| crystal | system | theory | remark | energy of the conduction valley at K relative to the band edge (undoped host) [eV] | change on doping in the energy of the conduction valley at K relative to the band edge [eV] |
|---|---|---|---|---|---|
| 2H-MoS2 (P63/mmc) with V on 4.17% of the Mo sites (7.7×10²⁰ cm⁻³) | bulk layered crystal, periodic array of neutral dopants, at the undoped r2SCAN+rVV10 lattice, no spin-orbit coupling | LAK on r2SCAN+rVV10 geometries | not checked against measurements | 0.039 | -0.019 |